Within r²SCAN+D3(BJ)+SOC, a sheet of MoSSe (R3m) (2 layers) is found to have an electron effective mass of 0.48 electron masses.
Within rev-vdW-DF2, lead incorporated on the indium sublattice in HfPd2In (P4/mmm, no. 123) (1 in every 8, with +1.6% equibiaxial strain parallel to (001) in the ordered crystal's frame) (remark: doubtful: it includes the strain energy of another functional's geometry) is found to have a substitution energy of 0.66 eV.
Germanium incorporated on the aluminum sublattice (site 2 of 5) in In3Al5N6P2 (P3m1, no. 156) (1 out of 15) was studied in HISS, where its density of states within about 0.4 eV of the Fermi level equals 0.051 states/eV per atom.
Ta4B7P (P6/mmm) (far pair) was studied in DFT-PBEsol (remark: doubtful), where its interaction energy of the pair (negative for attraction) equals -1.024 eV.
Within HISS, MgTaIrZn (110) (F-43m, no. 216) (thickness t = 4.4 Å) is found to have a work function of 4.11 eV.
A (110)-oriented film of ThSe (thickness of about 10 Å, with substitution of the outermost Th by La) was studied in DFT-HSE06, where its calculated band gap equals 0.00 eV.
Within PBEsol+DMFT, selenium incorporated on the copper sublattice in Ca2CuO3 (Immm, no. 71) (1 out of 5) (remark: doubtful: the run may have ended in a false, metastable or unconverged electronic or spin state) is found to have a largest lasting moment of a d shell in the paramagnet of 0.591 μB.
NbPdGa (110) (I4mm, no. 107) (thickness t = 12.3 Å) was studied in DFT-r2SCAN, where its mean distance to the nearest neighbour equals 2.624 Å, its distance between the film's outermost nuclei equals 10.74 Å and its shortest distance between two atoms equals 2.476 Å.
The (001) surface of Ag8In2Sn (C2/m) (12.7 Å film) was studied in DFT (LDA) (remark: doubtful: it includes the strain energy of another functional's geometry), where its surface energy equals 1.14 J/m².
Within DFT-r2SCAN, Sn substituting for Sb in Ti4AuSbN2 (P-6m2) (1 in 4) is found to have a substitution energy of -0.24 eV.
Within DFT-PBEsol, RuRh3Co2 (11-20) (P3m1, no. 156) (thickness t = 4.0 Å) is found to have a calculated band gap of 0.00 eV.
A neutral strontium self-interstitial in Sr2HfIrO6 (C2/m, no. 12) (30-atom supercell) was studied in DFT-HSE06, where its net spin moment of the cell equals 1 μB and its largest spin moment on one atom equals 0.461 μB.